We ran DFT-LDA on Al4CoRh3 in P4/mmm, #123 and found that its net moment is 0.00 μB per atom.

When a neutral V_Ta center in ordered Ta0.5Nb0.5W3 in P4/mmm, #123 (32-atom simulation cell) is calculated with HSE, the density of states within about 0.4 eV of the Fermi level is 0.433 states/eV per atom.

We ran RS-DDH on a P_Se center in ordered CdS0.5Se0.5 in P-4m2, #115 (substitution level 1/8) and found that its calculated gap between filled and empty levels is 0.000 eV.

We ran GGA-PBEsol on a S_N center in KDP-type H6AsNO4 (substitution level 1/4) (remark: doubtful: the cell's symmetry or starting geometry may have kept it from a lower structure) and found that its largest spin moment on one atom is 0.160 μB.

We ran HSE12s on the (010) surface plane of SnAu2SrSe4 in I222, #23 (11.8 Å thick) and found that its electron affinity is 4.03 eV.

When a neutral V_Zn center in Zn2Au2Pd5 in C2/m, #12 (36-atom simulation cell) is calculated with r²SCAN, the density of states within about 0.4 eV of the Fermi level is 0.539 states/eV per atom.

When a neutral Li_i center in GaRuF6 in R-3, #148 (32-atom simulation cell) is calculated with r²SCAN, the net spin moment of the cell is 3 μB and the largest spin moment on one atom is 0.553 μB.

We ran r²SCAN on the (10-10) surface plane of Al3RuTa2 in P63/mmc, #194 (8.8 Å thick) and found that its mean distance to the nearest neighbour is 2.610 Å, its distance between the film's outermost nuclei is 7.718 Å and its shortest distance between two atoms is 2.466 Å.

When Al8La3Sr in P3m1, #156 is calculated with AM05, the density of states within about 0.4 eV of the Fermi level is 0.615 states/eV per atom.

We ran HISS on a neutral Mg_Cu center in Zn10Cu2Mg in P-1, #2 (26-atom simulation cell) and found that its density of states within about 0.4 eV of the Fermi level is 0.265 states/eV per atom.

We ran HSEsol on the (110) surface plane of Zn4Ca5Ge in P4/mmm, #123 (5.1 Å thick) and found that its work function is 2.78 eV.

When TaNbFe6 in P4/mmm is calculated with GGA-PBEsol, the density is 10.62 g/cm³, the mean distance to the nearest neighbour is 2.561 Å, the mean distance from Nb to its 12 nearest neighbours is 2.562 Å and the mean distance from Ta to its 12 nearest neighbours is 2.563 Å.

When Pd2Pt5Ni3Ru2 in Imm2, #44 is calculated with GGA-PBEsol, the Poisson's ratio (Hill average) is 0.326, the longitudinal speed of sound in a polycrystal is 5.007 km/s, the transverse speed of sound in a polycrystal is 2.545 km/s and the elastic Debye temperature is 355.9 K.

When Pd2PtSc5 in Fmmm, #69 is calculated with r²SCAN, the lattice constant a is 9.592 Å, the lattice constant b is 9.592 Å and the lattice constant c is 13.91 Å.

When ScMo5 in C2/m is calculated with MACE-MPA-0 (machine-learned potential), the lowest optical phonon at the zone centre (negative if imaginary) is 118.8 cm⁻¹.

When the (100) surface plane of BiZrY in P4/nmm, #129 (10.8 Å thick) is calculated with MACE-MPA-0 (machine-learned potential), the surface energy is 1.06 J/m².